GGA-PBEsol predicts that MgZrCuAg in F-43m has a density of states within about 0.2 eV of the Fermi level of 0.480 states/eV per atom, a mean Fermi velocity of 4.677 10⁵ m/s, a shear modulus (Hill average) of 42.21 GPa, a Young's modulus (Hill average) of 111.9 GPa, an elastic constant C11 of 139.9 GPa and an elastic constant C12 of 90.59 GPa.
PET-OMAD-S (machine-learned potential) predicts that SrAg2SiS3Se in P1 has a bulk modulus of 48 GPa.
PET-OMAD-S (machine-learned potential) gives Sc2RuPt in P4/mmm (under biaxial strain of +3% in the (100) plane) a volume of 17.0 Å³/atom.
PBEsol+SOC gives TaRh2Ga in I4/mmm (with the lattice vectors of HfRh2Ga) a density of states within about 0.2 eV of the Fermi level of 0.660 states/eV per atom and a mean Fermi velocity of 2.680 10⁵ m/s.
HSE gives ordered Sc0.75Al0.25N in Pm-3m a calculated band gap of 1.45 eV.
GGA-PBEsol gives CdGaSbSe in R3m (remark: without LO-TO splitting) a highest zone-center phonon of 223 cm-1.
GGA-PBEsol predicts that LaPdGaZn in R3m has a formation energy of -0.60 eV/atom.
AFQMC gives In2BiSbS2 in Cm a cohesive energy of 3.202 eV/atom.
HSE gives HgCd2S2Se in Imm2 a calculated band gap of 1.18 eV.
PET-OMAD-S (machine-learned potential) gives Y3GeS2 in P-3m1 a formation energy of -1.77 eV/atom.
MGGAC predicts that NaCuC2 in P4/mmm (-2% biaxial strain in the (110) plane) has a calculated smallest direct gap of 1.065 eV.
GGA-PBEsol gives Zn2Ge2P3Sb in C2 (remark: doubtful) an electron effective mass of 0.09 m_e.
HSE gives RbMg4P2As in P4/mmm a calculated band gap of 1.80 eV.
HSE gives Al5N2P3 in Imm2 (with the lattice vectors of Al5N2As3) a calculated smallest direct gap of 0.738 eV.
GGA-PBEsol predicts that Rh3Sn in I4/mmm (remark: without LO-TO splitting) has a highest zone-center phonon of 226 cm-1.
PET-OMat-S (machine-learned potential) gives FeSi2 in I4/mcm (remark: not the ground state) a formation energy of -0.25 eV/atom. When FeSi2 (β-lebeauite, Cmce) is measured, the formation enthalpy is -0.28 eV/atom (298 K).
r²SCAN predicts that BaCaS2 in R-3m (remark: doubtful) has a mean lattice thermal conductivity at 300 K of 4.426 W/(m K), a lattice thermal conductivity across the c axis at 300 K of 4.617 W/(m K), a lattice thermal conductivity along the c axis at 300 K of 4.046 W/(m K) and a mean lattice thermal conductivity at 300 K with a single isotope of each element of 4.479 W/(m K).
r²SCAN gives BaSrPd2Zn2 in P-3m1 a formation energy of -0.56 eV/atom.
r²SCAN+rVV10 predicts that HgSiAsH in P3m1 has a calculated band gap of 1.75 eV.
r²SCAN predicts that NbMoSi4 in C2/m (at 6 gigapascals) has a volume of 13.6 Å³/atom.
HSE gives InSbO4 in Cmcm (on the lattice of InAsO4) (remark: doubtful: two programs disagree under PBEsol) a calculated band gap of 2.73 eV.
r²SCAN predicts that GeP2 in Pa-3 (at 4 gigapascals) has a density of states within about 0.4 eV of the Fermi level of 0.201 states/eV per atom.
LDA predicts that Cs2I2S5O in Cm (remark: doubtful: it includes the strain energy of another functional's geometry) has an energy of mixing from CsIO3 and CsIS3 in the R3m structure of 37.31 meV/atom.
r²SCAN predicts that Ti2CSi in P6_3/mmc (under biaxial strain of +1% in the (0001) plane) has a density of states within about 0.2 eV of the Fermi level of 0.377 states/eV per atom, an energy relative to the unstrained cell of 2.741 meV/atom and a mean in-plane stress, positive in tension of 3.276 GPa.